Calculations on an O atom (bonded to 2 In, 1 Ga and 1 Zn; 2.52 Å from the defect) at an O vacancy holding one H (charge +1; as H on metal; the missing O was bonded to 2 In, 1 Ga and 1 Zn; nearest metals Ga at 2.0 Å, In at 2.3 Å, Zn at 2.3 Å, In at 2.4 Å and Zn at 3.3 Å) in amorphous InGaZnO4 with LAK on r²SCAN geometries (remark: such values missed their lab check; a learned potential made the glass) yield a ¹⁷O quadrupole coupling C_Q (eQV_zz/h) of 1.80 MHz.